First-principles data

We ran HSE06 on lanthanum tungsten nitride (LaWN3) (R3c, #161) and found that its E_f is -1.03 eV atom⁻¹. We ran r²SCAN on Mg5RhPd5Pb intermetallic (P4/mmm, #123) and found that its E_f is -0.58 eV atom⁻¹. We ran r²SCAN on ZnBeAlPN4 (Pc, #7) and found that its E_f is -1.07 eV atom⁻¹. We ran r²SCAN on nickel copper tin selenide (Ni17CuSn4Se4) (P4mm, #99) and found that its E_f is -0.18 eV atom⁻¹.